First-principles data

Q: What does PBE0-D3(BJ)//ωB97X-D3(BJ) give for the gas-phase dissociative ionization e⁻ + PtCl2(PMe3) → PtCl(PMe3)⁺ + Cl + 2 e⁻ (remark: not checked against measurements)?
A: The thermodynamic energy threshold E_thr at 0 K is 10.95 eV.

Task: estimate the CCSD(T)//ωB97X-D3(BJ) result for neutral loss of H2O on electron ionization of gaseous MoO2Cl2(OH2) (products: MoO2Cl2⁺ + H2O + 2 e⁻) (remark: not checked against measurements; some of this molecule's thresholds have a large triples correction).
Answer: thermodynamic energy threshold E_thr at 0 K 12.17 eV

Task: estimate the CCSD(T)//ωB97X-D3(BJ) result for the gas-phase ion-pair formation e⁻ + BCl3(NMe3) → BCl2(NMe3)⁺ + Cl⁻ + e⁻ (remark: not checked against measurements).
Answer: thermodynamic energy threshold E_thr at 0 K 6.58 eV

Q: What does ωB97M-V//ωB97X-D3(BJ) give for neutral loss of NiPr2 on electron ionization of gaseous PH2(NiPr2) (products: PH2⁺ + NiPr2 + 2 e⁻) (remark: not checked against measurements)?
A: The thermodynamic energy threshold E_thr at 0 K is 12.45 eV.

Q: What does ωB97M-V//ωB97X-D3(BJ) give for the gas-phase dissociative ionization e⁻ + Hf(OMe)4(OMe2) → Hf(OMe)3(OMe2) + OCH3⁺ (rearranged) + 2 e⁻ (remark: not checked against measurements)?
A: The thermodynamic energy threshold E_thr at 0 K is 12.32 eV.

Q: What does B2GP-PLYP-D3(BJ)//ωB97X-D3(BJ) give for the gas-phase ion-pair formation e⁻ + Zr(NMe2)(OH)2 → Zr(OH)2⁻ + NMe2⁺ (rearranged) + e⁻ (remark: not checked against measurements)?
A: The thermodynamic energy threshold E_thr at 0 K is 9.28 eV.

Q: What does PBE0-D3(BJ)//ωB97X-D3(BJ) give for the gas-phase ion-pair formation e⁻ + Ru(NH2)(hfac)(CO)2 → Ru(hfac)(CO)2⁺ + NH2⁻ + e⁻ (hfac: hexafluoroacetylacetonato) (remark: not checked against measurements)?
A: The thermodynamic energy threshold E_thr at 0 K is 10.03 eV.

Task: estimate the B2GP-PLYP-D3(BJ)//ωB97X-D3(BJ) result for the gas-phase ion-pair formation e⁻ + Ni(NMe2)2 → Ni(NMe2)⁻ + NMe2⁺ (rearranged) + e⁻ (remark: not checked against measurements; a ground state's spin is unsure).
Answer: thermodynamic energy threshold E_thr at 0 K 8.06 eV

Q: What does B2GP-PLYP-D3(BJ)//ωB97X-D3(BJ) give for the gas-phase dissociative electron attachment e⁻ + Co(acac)(CO) → Co(CO) + acac⁻ (acac: acetylacetonato) (remark: not checked against measurements)?
A: The thermodynamic energy threshold E_thr at 0 K is 2.13 eV.

Q: What does ωB97M-V//ωB97X-D3(BJ) give for the gas-phase dissociative ionization e⁻ + CoCp(CO)(NMe3) → CoCp(NMe3)⁺ + CO + 2 e⁻ (remark: not checked against measurements; a ground state's spin is unsure)?
A: The thermodynamic energy threshold E_thr at 0 K is 6.59 eV.

Task: estimate the r2SCAN-D4//ωB97X-D3(BJ) result for the gas-phase dissociative electron attachment e⁻ + YCl3(PMe3) → YCl3⁻ + PMe3 (remark: not checked against measurements).
Answer: thermodynamic energy threshold E_thr at 0 K -0.10 eV

Task: estimate the r2SCAN-D4//ωB97X-D3(BJ) result for the gas-phase dissociative electron attachment e⁻ + NbCl5(NHMe2) → NbCl4(NHMe2) + Cl⁻ (remark: not checked against measurements).
Answer: thermodynamic energy threshold E_thr at 0 K -0.44 eV